Simulation summary

When Zr5NbC5(001) (C2/m) (terminated by Zr over ZrC and, on the other side, terminated by ZrC over ZrC and NbC) is calculated with r²SCAN, the γ_avg is 2.32 J/m^2 and the mean surface stress (fxx + fyy)/2 (tension positive) is 1.3 N/m. We ran r2SCAN with HSE06 band edges on Sr on Ag's site in AgZn3InS5 (P1) (site 1a at 0.5 0.52 0.6, in the growth that favours it most) (remark: further charges may be stable) and found that its energy of defect formation with the Fermi level at the gap centre is 1.09 eV. We ran r2SCAN with HSE06 band edges on a H-site vacancy in heidornite (Na2Ca3B5O8(SO4)2(OH)2Cl) and found that its luminescence band width at 300 K for capture of an electron by the defect with charge 0 is 0.98 eV. We ran r2SCAN+rVV10 with HSE06 band edges on interstitial Ga in YGaS3 (Ama2) (remark: further charges may be stable) and found that its luminescence band width at 300 K for capture of an electron by the defect with charge +3 is 0.51 eV. We ran r2SCAN+rVV10 with HSE06 band edges on antisite Cd on the Te sublattice in ordered Mg0.75Cd0.25Te (P-4m2) (at (0, 0.5, 0.63), Wyckoff 2g, synthesis conditions most conducive to this defect) and found that its energy of defect formation with the Fermi level at the gap centre is 2.64 eV. When hole self-trapping in Bi3InMo2O12 (C2/c) is calculated with r²SCAN, the polaron binding energy is 0.35 eV, the height of the level above the top of the valence band is 0.94 eV and the lattice distortion energy is 0.59 eV. When a Be-site vacancy in BeAs2 (C2/c) (Wyckoff site 8f, x = 0.08, y = 0.19, z = 0.08, optimal growth conditions for forming this defect) is calculated with r2SCAN with HSE06 band edges (remark: further charges may be stable), the defect formation energy of the 0 charge state for EF at the valence band edge is 2.25 eV, the defect formation energy of the -1 charge state for EF at the valence band edge is 2.33 eV and the defect formation energy of the -2 charge state for EF at the valence band edge is 2.77 eV. When MgHg3Te4 (P-43m) is calculated with r2SCAN+rVV10 with HSE06 band edges, the p-type Fermi-level pinning energy relative to the valence band maximum is -0.04 eV and the EC − EF at the n-type dopability limit is -0.28 eV. When a defect pair of a Mg substitutional on Si and interstitial C in 4H-carborundum is calculated with HSE (remark: Mg_Si–C_i(+2) can rearrange into a lower defect; Mg_Si–C_i can rearrange into a lower defect), the double donor level (+2/+1) above Ev is 0.80 eV and the double donor level (+2/+1) below Ec is 2.34 eV. When a dilute Nb substitutional on Ru in rutile-type ruthenium oxide is calculated with r²SCAN, the ΔH_soln (at solute saturation) is 0.28 eV and the volume change of the host lattice is 4.6 Å³ per solute atom. When LaH2I (P-3m1) is calculated with r2SCAN+rVV10, the exfoliation energy is 14.6 meV/Å^2, the energy per atom required to isolate a layer from the bulk is 27 meV atom⁻¹ and the ionization potential (IP) of the isolated layer is 6.35 eV. When CaPdAs (Pnma) is calculated with r²SCAN, the formation energy from the elements is -1.05 eV per atom. We ran r2SCAN with HSE06 band edges on a S-site vacancy in CuInHfS4 (Imma) (most favourable growth environment for this defect, position 8i, (x, y, z) = (0.25, 0.25, 0.01)) (remark: further charges may be stable) and found that its defect formation energy of the +2 charge state for EF at the valence band edge is -0.49 eV and its defect formation energy of the 0 charge state for EF at the valence band edge is 1.71 eV. When O on F's site in CaCuSF (P4/nmm) is calculated with r2SCAN with HSE06 band edges, the acceptor level (0/-1) above Ev is 0.11 eV and the acceptor level (0/-1) below Ec is 2.79 eV. When a disordered solid solution of In0.5Rh1.5O3 (R-3c) is calculated with r²SCAN, the cell volume per atom is 11.1 Å³ per atom. We ran r²SCAN on CaLaBiFeO6(001) (Pc) (terminated by O over CaLa) and found that its workfunction is 2.67 eV. When a Sn substitutional on Bi in γ-BIBO (P2_1/c) is calculated with r2SCAN with HSE06 band edges, the luminescence band width at 300 K for capture of an electron by the defect with charge 0 is 0.73 eV. When a random alloy of Gd0.25Y0.75VO4 (I41/amd) is calculated with r²SCAN, the cell volume per atom is 13.4 Å³ per atom. We ran r²SCAN on the (010) surface of Ir2Al9 (P21/c) (ending in Al over Al) and found that its isotropic part of the surface stress tensor (positive for tension) is 0.5 N/m. We ran r²SCAN on a disordered solid solution of Sc0.233Sr0.767Ge (Cmcm) and found that its cell volume per atom is 26.6 Å³ per atom. When the (110) surface of Mn3Pd5 (Cmmm) (ending in half a plane of MnPd over Pd) is calculated with r²SCAN, the surface energy per unit area is 1.81 J/m^2. We ran r2SCAN+rVV10 with HSE06 band edges on a P substitutional on Se in CsAs2Se3 (Pnma) (Wyckoff 8d, x = 0.14, y = 0.01, z = 0.85) and found that its luminescence band width at 300 K for capture of an electron by the defect with charge 0 is 0.32 eV. We ran r²SCAN on Ca2Pd2Ge(010) (Fdd2) (terminated by Ca over 2 Pd) and found that its workfunction is 2.59 eV. When LiBa2Cu3O6(111) (Fmmm) (terminated by O over LiCu2O3, from the bulk band edges) is calculated with HSE, the conduction band minimum below the vacuum level is 3.71 eV. We ran r2SCAN+rVV10 with HSE06 band edges on an O substitutional on As in Ca3In2As4 (Pnnm) (Wyckoff position 4g (0.26, 0.57, 0)) and found that its ZPL position for hole capture by a center of charge 0 is 0.47 eV, its dFC (hole capture, initial charge state 0) is 0.61 eV, its ⟨ħω⟩ (h⁺ capture, initial q = 0) is 16 meV, its lower bound on the Huang–Rhys factor S for hole capture in charge state 0 is 39.3 and its classical activation energy for non-radiative capture of a hole by the defect with charge 0 is 0.01 eV. When a Sb substitutional on Ge in SrAl2GeO6 (C2/c) is calculated with r2SCAN with HSE06 band edges, the ZPL position for hole capture by a center of charge 0 is 2.82 eV, the dFC (hole capture, initial charge state 0) is 1.64 eV, the ⟨ħω⟩ (h⁺ capture, initial q = 0) is 53 meV, the classical activation energy for non-radiative capture of a hole by the defect with charge 0 is 0.21 eV, the PL band maximum ħω_max for radiative capture of a VBM hole in charge state 0 is 1.18 eV and the 300 K emission peak width (FWHM) for capture of a VBM hole by the 0 charge state is 0.79 eV. When a Mo substitutional on Si in sinoite (disilicon dinitride oxide) is calculated with DD-RSH-CAM, the double donor level (+2/+1) above Ev is 1.57 eV, the double donor level (+2/+1) below Ec is 6.56 eV, the donor level (+1/0) above Ev is 2.99 eV, the donor level (+1/0) below Ec is 5.14 eV, the acceptor level (0/-1) above Ev is 5.90 eV and the acceptor level (0/-1) below Ec is 2.23 eV. We ran r2SCAN with HSE06 band edges on an As substitutional on P in BaCuSi2P3 (P2_1/m) (4f site at (0.38, 0.55, 0.25), at the chemical potential limit giving the lowest defect formation energy) and found that its defect formation energy of the 0 charge state for EF at the valence band edge is 0.08 eV. We ran r²SCAN on a dilute Te impurity in Pd16S7 (I-43m) (remark: it replaces S) and found that its ΔH_soln (at solute saturation) is 0.49 eV and its volume change of the host lattice is 11.9 Å³ per solute atom. When the (110) facet of platinum dinitride (PtN2) (Pa-3) (terminated by N over Pt (out of Pt2N2) and N, from the bulk band edges) is calculated with r²SCAN, the conduction band minimum below the vacuum level is 3.66 eV. When a defect pair of an Al substitutional on Hf and a Ta substitutional on Hf in hafnium dioxide (HfO2) (Pca2_1) is calculated with PBE0 (remark: some electrons of Al_Hf–Ta_Hf(-5) may be the host's own; Al_Hf–Ta_Hf(-5) may not be converged; some electrons of Ta_Hf(-4) may be the host's own), the pair binding energy ((Al_Hf–Ta_Hf)^{-5} formed from Al_Hf^{-1} + Ta_Hf^{-4}, energy released on pairing) is -0.28 eV. When SrZnCr2O8(11-212) (R-3) (terminated by 2 O (out of SrZnCr2O8) over SrZnCr2O6 (out of SrZnCr2O8) and SrZnCr2O8, from the bulk band edges) is calculated with HSE, the conduction band minimum below the vacuum level is 4.95 eV.